Computed values

RPBE run on interstitial O at the Σ5 (210)[001] symmetric tilt grain boundary in NiAl with the CsCl structure, 0.73 nm² per solute atom (remark: not checked against measurements) finished: segregation energy at the most stable site, relative to an interstitial site in bulk NiAl (negative = favourable) = -2.01 eV
transition-state theory on ωB97M(2)//PBE0-D3(BJ) run on gas-phase reaction ReO3Me + H2O → ReO3(OH) + CH4 (remark: not checked against measurements; the barrier from the reactants' complex may be much higher) finished: lg(k′/s⁻¹) at 200 °C and 100 Pa coreactant partial pressure, pseudo-first-order = -13.8, lg(k′/s⁻¹) at 300 °C and 100 Pa coreactant partial pressure, pseudo-first-order = -10.9, lg(k′/s⁻¹) at 400 °C and 100 Pa coreactant partial pressure, pseudo-first-order = -8.9
r2SCAN+rVV10 run on amorphous SiO2 with 2.1 OSiMe3 and 2.1 OH per nm², C atom (in C2H4O2; bonded to 3 H and C) of reacted acetic acid (turned into C3H7O2 (with CH3 from the slab, on Si)), areal coverage of 0.69 per square nanometer (remark: one small patch, and a learned potential made the glass; the surface is metastable, as it has a lower form; other products may be lower) finished: internuclear distance of the carbon-hydrogen bond = 1.09 Å, d(C–C) = 1.52 Å, height relative to the topmost heavy atom of the surface before adsorption = 1.5 Å
PBEsol ΔSCF on r2SCAN+rVV10 geometries run on pristine TiN(100), Cl atom (bonded to Al, and to Ti of the surface; one of 3 alike) of intact adsorbed AlCl3, areal coverage of 0.86 per square nanometer (remark: not checked against measurements) finished: Cl 2p3/2 binding energy plus the adsorbate-free surface's work function minus the 2p3/2 binding energy of Cl bonded to Al in gaseous AlCl3 = -3.32 eV
HSE06 on r2SCAN geometries run on amorphous In-Ga oxide (In:Ga = 1:5), O atom (bonded to 1 In and 2 Ga; 3.17 Å from the defect) at interstitial H (charge +1; as a hydroxyl; nearest metals Ga at 2.5 Å, Ga at 2.5 Å, Ga at 2.7 Å, Ga at 2.8 Å and Ga at 3.1 Å) (remark: such values missed their lab check; a learned potential made the glass) finished: NQCC C_Q for ¹⁷O = 5.77 MHz
ωB97X-D3(BJ) run on the gas-phase ligand exchange Ru(C2H5)Cp(CO)2 + Si2H6 → RuHCp(CO)2 + CH3CH2SiH2SiH3 finished: activation entropy at 298 K and 1 bar relative to the separated reactants on the singlet surface = -175.2 J/(mol K), vibrational zero-point component of Δ‡H on the singlet PES referenced to the separated reactants = 2.4 kJ/mol
PBEsol ΔSCF on r2SCAN geometries run on monoclinic ZrO2 (P21/c), Pt on Zr's site, charge -2, atom: O with 3 Zr at 2.04 to 2.16 Å, 3.1 Å from the defect (remark: such values missed their lab check) finished: O 1s binding energy shift with respect to the corresponding site in the pristine bulk = -1.05 eV, O 1s core-level binding energy shift relative to the average over O sites in the perfect crystal = -0.83 eV
ωB97M-V/SMD//B3LYP-D4 run on aqueous cleavage of the Zn-O bond of Zn(OH)(H2O)2-OIn(OH)2(H2O) (a cluster model of an oxide of In, Ga, Zn or Sn, such as IGZO or ITO) by F⁻, with 3 extra explicit water molecules and 1 M etchant, route where the new group first attaches to the metal (remark: this method missed its lab check; includes the metal's uptake of water; the metal may hold too few waters; forms with a further bridge, which can be much lower, were left out) finished: free energy of the pre-reaction complex with respect to the isolated reactants at 25 °C = 7.7 kJ/mol, ΔG‡(TS1) vs. separated reactants (Zn–F formation, 25 °C) = 19.2 kJ/mol, relative free energy of the pre-cleavage intermediate carrying a new non-aqua ligand on the metal (25 °C, sum of isolated reactants set to zero) = -7.5 kJ/mol, relative free energy of TS2 at 25 °C (Zn-O cleavage, separated reactants taken as zero) = 27.1 kJ/mol, ΔG_PC relative to isolated reactants (T = 25 °C) = 21.0 kJ/mol
transition-state theory on ωB97M-V//PBE0-D3(BJ) run on gas-phase reaction SiHMe3 + NH3 → SiMe3(NH2) + H2 (remark: not checked against measurements; the barrier from the reactants' complex may be much higher) finished: lg(k′/s⁻¹) at 200 °C and 100 Pa coreactant partial pressure, pseudo-first-order = -16.7, lg(k′/s⁻¹) at 300 °C and 100 Pa coreactant partial pressure, pseudo-first-order = -13.3, lg(k′/s⁻¹) at 400 °C and 100 Pa coreactant partial pressure, pseudo-first-order = -10.9
HSE06 run on diamond cubic Si, Tc(i) defect, charge 0, spin 1/2, about D2d symmetry, nucleus: Si with 4 Si at 2.35 to 2.39 Å and 1 Tc at 2.74 Å, 2.74 Å from the atom with the most spin, mean of 4 alike (remark: sensitive to the k-mesh) finished: integrated spin magnetization in the atom's Voronoi volume = 0.002 electrons, integrated s spin density inside the atomic PAW sphere = -0.002 electrons, spin-up minus spin-down p occupation in the atom's PAW sphere = -0.009 electrons, integrated d spin density inside the atomic PAW sphere = 0.005 electrons
r2SCAN+rVV10 run on a free-standing (01-11) film of 6 cation layers cut from hexagonal (P-3m1) La2O3, indexed on a 3.9 × 3.9 × 6.1 Å cell, in-plane lattice relaxed, with areas as cut, bare (remark: not checked against measurements) finished: ⟨d_M–O⟩ for surface μ_3-O = 2.34 Å, avg. Bader charge of surface O (CN = 3) = -1.36 e, ⟨d_M–O⟩ for surface μ_4-O = 2.35 Å, avg. Bader charge of surface O (CN = 4) = -1.34 e, ⟨d_M–O⟩ for surface μ_5-O = 2.68 Å, avg. Bader charge of surface O (CN = 5) = -1.44 e
ωB97X-D3(BJ) run on gaseous Si2H5(NiPr2)⁺, doublet, cation of: (diisopropylamino)disilane finished: zero point energy (ZPE) = 6.518 eV
PBEsol run on polar orthorhombic (Pca21) Hf0.5Zr0.5O2 with Gd on 6.25% of the cation sites and compensating vacancies on 1.56% of the O sites, (111) film at +2% biaxial strain, one quasi-random Hf15Zr15Gd2O63 cell, single domain, axis 1 the long one and 3 along the polarization as counted from fluorite (remark: not checked against measurements) finished: piezoelectric coefficient e33 = -1.36 C/m2, piezoelectric coefficient e31 = -2.17 C/m2, piezoelectric coefficient e32 = -1.88 C/m2, piezoelectric coefficient e15 = -0.34 C/m2, piezoelectric coefficient e24 = 0.75 C/m2
scalar-relativistic r2SCAN run on an isolated pair of neutral Li and Ag atoms, lowest electronic state found, the interaction energy over the bare nuclei's repulsion (remark: not checked against measurements) finished: screening function of the repulsive pair potential at 0.1 Å = 0.467, screening function of the repulsive pair potential at 0.125 Å = 0.402, screening function of the repulsive pair potential at 0.15 Å = 0.350, screening function of the repulsive pair potential at 0.2 Å = 0.276, screening function of the repulsive pair potential at 0.25 Å = 0.223, screening function of the repulsive pair potential at 0.3 Å = 0.180
r2SCAN+rVV10 run on α-AlF3(01-12) + 1 AlF3, reaction Al* + 3 F* + CH4(g) → AlF2(CH3)(g) + HF(g) at the added Al atom (originally bonded to 5 F), surface unit cell of 1.92 nm² (remark: this method missed its lab check on which materials etch) finished: overall reaction energy, normalised to the number of atoms removed = 5.28 eV
r²SCAN run on a-InGaZnO4, O atom (bonded to 1 In, 1 Ga and 2 Zn; to 1 In and 2 Zn without the defect; 3.06 Å from the defect) at interstitial H (charge -1; as H on metal; nearest metals Zn at 1.7 Å, In at 1.8 Å, Zn at 2.8 Å, In at 2.8 Å and Ga at 2.9 Å) (remark: not checked against measurements; a learned potential made the glass; usually not the lowest form at this charge; without the cell's charged background, about 0.2 eV higher per unit of positive charge; with the core hole its sign may differ) finished: initial-state chemical shift of the O 1s binding energy from its mean in the defect-free film = -0.37 eV, defect-induced initial-state shift in the O 1s binding energy of the same atom = 0.14 eV
HSE06 on r2SCAN geometries run on 4H-SiC (P63mc) with Ga on 1.56% of the Si sites (7.6×10²⁰ cm⁻³), periodic array of neutral dopants, site beside 4 C (hexagonal), at the undoped r2SCAN lattice, site symmetry 3m, no spin-orbit coupling (remark: this method missed its lab check; another form is close in energy, and other methods may prefer it) finished: optical effective mass m*_opt (undoped host, rigid bands, same hole concentration) = 1.06 m₀, unscreened plasma energy of the undoped host in the rigid-band approximation at the same hole concentration = 0.993 eV
r²SCAN run on H interstitial near the amorphous Al2O3/amorphous InGaZn4O7 interface, site in a-Al2O3 at 3.9 Å from interface no. 1, bound to 1 O in the +1 state and to 2 Al in the -1 state (remark: one site in one model; the same calculation in HSE06 missed its lab check) finished: U_eff = E(q+1) + E(q−1) − 2E(q) at q = 0 = -3.47 eV
scalar-relativistic r2SCAN run on Mo + In system (two neutral atoms in free space), best candidate found for the electronic ground state finished: ε_HOMO(R = 1.4 Å) = -4.01 eV, ε_HOMO(R = 1.5 Å) = -4.52 eV, ε_HOMO(R = 1.6 Å) = -4.40 eV, ε_HOMO(R = 1.8 Å) = -4.03 eV, ε_HOMO(R = 2 Å) = -4.12 eV, ε_HOMO(R = 2.2 Å) = -3.78 eV
LAK on r2SCAN geometries run on a-Ga2O3, Ga atom (bonded to 6 O; to 5 O without the defect; 3.89 Å from the defect) at an O vacancy holding one H (charge -1; as H on metal; the missing O was bonded to 3 Ga; nearest metals Ga at 1.7 Å, Ga at 1.9 Å, Ga at 2.3 Å, Ga at 3.4 Å and Ga at 3.6 Å) (remark: such values missed their lab check; a learned potential made the glass; metals trap two of the electrons, and in HSE06 such forms are almost never as stable as charge +1) finished: ⁷¹Ga quadrupole coupling constant (C_Q) = 6.2 MHz
PBEsol (partly with r2SCAN force constants) + T-matrix and Boltzmann transport run on 3C-SiC (#216), Be(C) defect, neutral charge state, spin moment 2 μ_B, defect density 1×10²⁰ cm⁻³ (remark: the same calculation in r2SCAN missed its lab check; leaves out scattering by the defect's spin or reorientation; may not be converged in the phonon mesh; from a small supercell, whose images affect the defect strongly) finished: κ_ph at room temperature for a 20 nm phonon-boundary scattering length = 26.0 W/(m·K), κ_ph at room temperature for a 100 nm phonon-boundary scattering length = 49.1 W/(m·K), κ_ph at room temperature for a 1000 nm phonon-boundary scattering length = 70.6 W/(m·K)
PBEsol (partly with r2SCAN force constants) + T-matrix and Boltzmann transport run on cubic BAs (#216), Sn(B) defect, q = +1, defect density 1×10²⁰ cm⁻³, RTA at 300 K, without phonon-carrier scattering (remark: the same calculation in r2SCAN missed its lab check on dopants that give free carriers; from a small supercell, whose images affect the defect strongly) finished: upper cutoff frequency for 50% of the cumulative phonon thermal conductivity = 4.2 THz, phonon MFP at 50% thermal conductivity accumulation = 220 nm
r2SCAN with HSE06 band edges run on Dy2O3 (Ia-3), Sn on Dy's site, on the 8a site with 6 O neighbours at a mean 2.28 Å, in the growth that favours it most, with chemical potentials relative to the elements of 0 eV for Sn and -4.95 eV for Dy (remark: the guest's 4f shell is frozen; not checked against measurements) finished: ΔE_f(q = +1) with the Fermi energy at the VBM = -2.80 eV, ΔE_f(q = 0) with the Fermi energy at the VBM = 1.59 eV, ΔE_f(q = -1) with the Fermi energy at the VBM = 5.17 eV, defect formation energy E^f for a mid-gap Fermi level = -0.07 eV
HISS run on a C dangling bond (backed by three Si) with added F near the interface of Al2O3 on 4H-SiC(0001), 1.0 Å into the 4H-SiC from interface 2, the C face, (000-1), of 4H-SiC against Al2O3 (remark: one site in one model; the site was built around H, so may be tight; a lower structure may be missing; not checked against measurements) finished: defect passivation energy (products minus reactants) for a molecular F2 reservoir, with E_F midway between the VBM and CBM of 4H-SiC = -4.44 eV, passivation reaction energy (negative if exothermic) from HF, releasing 1/2 H2 (Fermi level at mid-gap of 4H-SiC) = -1.40 eV
r²SCAN run on amorphous In-Ga-Zn-O (In:Ga:Zn = 4:2:3), Zn atom (neighbours O at 1.91, 1.96, 1.99 and 2.02 Å; nearest metal Zn at 3.07 Å; 2.67 Å from the defect) at interstitial H (charge +1; as a hydroxyl; nearest metals Zn at 2.5 Å, Zn at 2.7 Å, Zn at 2.8 Å, In at 2.9 Å and Ga at 3.6 Å) (remark: such values missed their lab check; a learned potential made the glass) finished: C_Q (e²qQ/h) of ⁶⁷Zn = 27.3 MHz, asymmetry η_Q of the quadrupole coupling tensor = 0.29
transition-state theory on r2SCAN+rVV10 run on amorphous Si3N4 with surface densities of 4.3 NH2 and 4.3 NH per nm², reaction Mo(CO)6 → MoC6O6(NH2)* (in which the surface's Si-N bond parts, with what it took from the surface in brackets) at a full inhibitor layer of methanesulfonic acid (bound by MeSO3H + NH2* → CH3SO3* + NH3; 3.4 per nm²), surface cell area 1.16 nm², p = 10 Pa (remark: not checked against measurements; an unconfirmed saddle; its edge-sharing tetrahedra may be unusually reactive; one patch of a glass that a learned potential made; the slab has a lower form; with estimated vibrations) finished: log10 of the frequency factor for reaction of the adsorbed molecule in s⁻¹ at 250 °C = 12.2, log10 of the first-order rate constant for reaction of the adsorbed species, in s⁻¹, at 250 °C = -10.5
r2SCAN + Landauer transport run on B at the Σ11 (113)[1-10] symmetric tilt grain boundary in fcc Cu, interstitial, 4.72 solute atoms per nm² (remark: this method missed its lab check on pure metals' clean boundaries; may not be converged) finished: change in specific resistance relative to the clean grain boundary = 0.3 fΩ m², area-specific resistance = 0.365 fΩ m², electron reflection coefficient R (mean) = 29.3 %, Landauer conductance per unit cross-sectional area = 0.8019 ×10¹⁵ S/m²
PBEsol run on h-BN-like ZnO with 8.33% Sr substitution on the cation sublattice, layers constrained to be planar, zero stress, one Zn44Sr4O48 special quasirandom structure (SQS) (remark: not checked against measurements) finished: a = 3.468 Å, unit-cell edge c = 4.569 Å
ωB97X-D3(BJ) run on gaseous Ru(PF3)2, name: bis(trifluorophosphine)ruthenium (remark: a ground state's spin is unsure) finished: net atomic charge of ruthenium in the Hirshfeld scheme = 0.17 e, Hirshfeld charge on each trifluorophosphine ligand = -0.08 e, Hirshfeld spin population on the Ru atom = 1.71, Hirshfeld spin population on each trifluorophosphine ligand = 0.14
B2GP-PLYP-D3(BJ)//ωB97X-D3(BJ) run on gaseous TaI5, name: tantalum pentaiodide (remark: not checked against measurements; includes a large, rough spin-orbit shift) finished: vertical ionization energy = 8.51 eV
LDA run on wurtzite-type Al0.75Sc0.25N with boron substituted on 8.33% of the cation sites, single-domain (0001) epitaxial film, +1% biaxial strain, alloy modeled by one Al32Sc12B4N48 SQS (remark: not checked against measurements) finished: piezoelectric coefficient e33 = 2.87 C/m2, piezoelectric coefficient e31 = -0.60 C/m2, piezoelectric coefficient e15 = -0.20 C/m2, effective piezoelectric stress coefficient e31,f of a clamped film = -2.40 C/m2
PBEsol run on Ru (P63/mmc), step along [-12-10] on the (10-10) surface, unreconstructed, terrace ending in a close pair of planes, one layer high, from the vicinal (40-41) surface with terraces 16.9 Å wide, lowest-energy edge termination in PBEsol, whose least coordinated atom is Ru with 8 neighbours, mean over the Ru atoms with 10 neighbours within 3.15 Å finished: atomic shift from the bulk-truncated position perpendicular to the vicinal plane (positive toward the vacuum) = -0.01 Å, mean bond-length relaxation (d − d_bulk)/d_bulk = -0.7 %, centre of the occupied d band (ε_d − E_F) = -3.02 eV